Calculated properties

Task: estimate the r2SCAN result for Cl on O's site in amorphous Ga-Zn oxide (Ga:Zn = 2:1) (charge -1, as a chloride ion, with two electrons trapped near it, with Cl bonded to Ga at 2.27 Å, Ga at 2.46 Å) (remark: a learned potential made the glass).
Answer: highest defect-mode frequency in the harmonic, fixed-host approximation 287 1/cm and Bader charge of that Cl -0.63 e